DFT results

r2SCAN predicts that ScIn3N4 [Pm-3m] has a B0 of 192 GPa. MACE-MPA-0+D3(BJ) (machine-learned potential) gives a neutral H interstitial in normal spinel Mg2SnO4 [Fd-3m] (28-atom cell, from the pure elements) an energy of formation of -0.15 eV.